Simulation summary

Crystal; Symmetry; System; Theory; Remark; Result
amorphous In-Ga-Zn oxide (In:Ga:Zn = 1:3:2); -; "O atom (bonded to 2 Ga and 1 Zn; 3.38 Å from the defect) at interstitial H (charge -1; as a hydroxyl; nearest metals Ga at 2.5 Å, Zn at 2.5 Å, Ga at 2.6 Å, In at 3.0 Å and Zn at 3.4 Å)"; DFT (r2SCAN); "such values missed their lab check; a learned potential made the glass; metals trap two of the electrons, and in HSE06 such forms are almost never as stable as charge +1"; "nuclear quadrupole coupling constant C_Q of ¹⁷O -6.41 MHz; quadrupolar asymmetry parameter η_Q 0.67"
tetragonal (P42/nmc) ZrO2 with Ge on 6.25% of the cation sites; -; clamped to the polar phase's (001) plane at 0% biaxial strain, in its own lowest orientation, one quasi-random Zr30Ge2O64 cell; DFT (r2SCAN); "the same calculation in r2SCAN+rVV10 missed its lab check; the tetragonal cell is distorted, and is tetragonal only on average"; "mean strain-clamped static permittivity, electronic plus ionic 37.2; static permittivity normal to the film at fixed strain, with its fourfold axis in the film's plane 44.7; smallest principal value of ε_r^S (static) 18.4; intermediate principal static dielectric constant (strain-clamped) 42.9; maximum principal static dielectric constant, strain-clamped 50.4"
wurtzite AlN; P63mc; interstitial Mg, charge +2, no free-carrier scattering, 1e20 defects/cm³; r2SCAN + T-matrix and Boltzmann transport; "this method missed its lab check on dopants that give free carriers; the defect's scattering is probably a little low"; "κ_lat perpendicular to c at room temperature 193 W m-1 K-1; c-axis lattice thermal conductivity κ_L at room temperature 169 W m-1 K-1"
reaction RuCp2* → Ru(cyclo[CCHCHCHCH])(Cp)* + H* on Ru(0001); -; -; rev-vdW-DF2; this method puts whole depositions too far uphill; reaction energy relative to isolated adsorbed species, without coadsorbate interactions -2.46 eV
thermal ALD of Al₃Ti on its own Al-terminated (110) face with the titanium precursor Ti(CH₃CH(CH₃)O)4 followed by the co-reactants AlCl₃ and then H₂; -; doses: 10 Pa for 2 s then 100 Pa for 10 s then 100 Pa for 10 s, with 5 s purges; a mean-field microkinetic model on RPBE//rev-vdW-DF2 (worse than guessing on published processes); "this model missed its lab check; the model has no sink for the precursor's carbon, so any that stays limits growth; saturation is unsure, as dense layers rebuild the surface; no growth of Al3Ti; that may be false, as this functional puts deposition too far uphill"; "net growth per cycle (GPC) of Al at 100 °C 0.00 atoms/nm²; net growth per cycle (GPC) of Ti at 100 °C 0.00 atoms/nm²; net growth per cycle (GPC) of Al at 200 °C -0.064 atoms/nm²; net growth per cycle (GPC) of Ti at 200 °C -0.021 atoms/nm²"
reaction Al(Me-amd)Cl2* → AlCl2* + Me-amd* on Al-terminated θ-CuAl2(001); -; Me-amd: N,N'-dimethylacetamidinate; harmonic transition-state theory on r2SCAN+rVV10//rev-vdW-DF2; the same calculation in rev-vdW-DF2 missed its lab check on barriers; "log₁₀ of the forward rate constant k_f (s⁻¹) at 200 °C 6.8; log₁₀ of the forward rate constant k_f (s⁻¹) at 300 °C 8.1; log₁₀ of the forward rate constant k_f (s⁻¹) at 400 °C 9.0; log10 of the reverse rate coefficient in s⁻¹ per surface site at 300 °C, for unit coverages of the reacting species 8.8; log10 of the reaction probability per incident gas molecule at 300 °C 0.0"
amorphous Al₂O₃ surface with an OH density of 7.2 nm⁻²; -; "reaction O-H* + Ru(tmm)(CO)3 → O-Ru(CO)3(tmm·H)* (Ru(tmm)(CO)3 = tricarbonyl(trimethylenemethane)ruthenium) at a full inhibitor layer of butylphosphonic acid (bound by BuPO3H2 + OH* → PC4H10O3* + H2O; 5.4 per nm²), less one molecule per cell,, 1.11 nm² surface unit cell, gas-phase pressure of 10 Pa"; transition-state theory on r2SCAN+rVV10; "not checked against measurements; from a constrained structure, not a true saddle; one patch of a glass that a learned potential made; the reference layer relaxed to a lower form; the slab has a lower form; with estimated vibrations"; "log₁₀ of the Arrhenius prefactor for the surface reaction starting from the adsorbed state, in s⁻¹, at 250 °C 12.0; log10 of the first-order rate constant for reaction of the adsorbed species, in s⁻¹, at 250 °C -55.7"
gas-phase dissociative electron attachment e⁻ + Ru(allyl) → Ru⁻ + allyl; -; -; B2GP-PLYP-D3(BJ)//ωB97X-D3(BJ); "not checked against measurements; an atom's spin-orbit lowering may be too small"; thermochemical threshold at 0 K 2.01 eV